DFT results

monoclinic Ag₂HgSe₃SiTe in Cm, +0.75% biaxial strain in the (001) plane / optB86b-vdW / near-Fermi-level density of states (DOS, window half-width ≈ 0.2 eV) 0.070 states/eV per atom